DFT results

Compound	Symmetry	Case	Theory	Remark	Result
In3SeF7	-	chlorine-on-fluorine substitution (site 1 of 3) in a sheet, substituted fraction x = 1/21	r2SCAN	-	substitution energy 1.46 eV
cubic Cs2TlMnCl6 (110) surface	Fm-3m, no. 225	thickness t = 7.5 Å	HSE06	doubtful: it includes the strain energy of another functional's geometry	surface energy 0.13 J/m2
tetragonal YAu2GaAl	P4/nmm, no. 129	neutral missing aluminum atom, 30-atom supercell, referenced to the pure elements	LDA	doubtful: it includes the strain energy of another functional's geometry	E_form 2.59 eV
trigonal tin ditelluride (0001) surface	P-3m1, no. 164	thickness t = 11.3 Å	PBEsol	-	calculated band gap Eg 0.00 eV